DFT results

| Formula | Space group | Case | Functional | Remark | Result |
|---|---|---|---|---|---|
| Sc$_{8}$InS$_{4}$ | I4/m | neutral Sc$_{i}$ defect, 26-atom cell, from the pure elements | DFT-HSE06 | doubtful: it includes the strain energy of another functional's geometry | ΔE$_{f}$ 3.35 eV |
| WMo$_{2}$Cr | F-43m | - | mBJ | doubtful | max. atomic spin moment m$_{s}$ 0.028 μB |
| AgCu$_{2}$PSe$_{4}$ | I-42m | Mn$_{Cu}$ defect, 1 in 8 | DFT (LDA) | - | net spin magnetisation per cell 4.074 μB; max. atomic spin moment m$_{s}$ 3.940 μB |
| Ba$_{2}$MgS$_{2}$I$_{2}$ | I4/mmm | - | TM | - | m$_{e}$* 0.51 mₑ |
| CoCu$_{2}$Al$_{4}$ | R-3m | - | PBEsol+DMFT | - | maximum dynamically screened moment of a d shell in the paramagnetic state 0.367 μB; largest instantaneous d-shell magnetic moment 1.406 μB; QP mass enhancement 1.445 |
| MgAu$_{6}$ | P4/mmm | neutral V$_{Mg}$ defect, 28-atom cell, Mg-rich | DFT-r2SCAN | - | ΔE$_{f}$ 1.86 eV |
| UCuGa | P6$_{3}$/mmc | - | DFT-PBEsol | - | lattice constant a 4.573 Å; lattice constant c 5.542 Å; density 12.29 g/cm3; ⟨d$_{NN}$⟩ 2.684 Å; minimum nearest-neighbour distance 2.640 Å |
| LaRuSi$_{2}$(010) | P2$_{1}$/m | 4.1 Å film | DFT-PBEsol | - | E$_{vac}$ − E$_{F}$ 3.47 eV |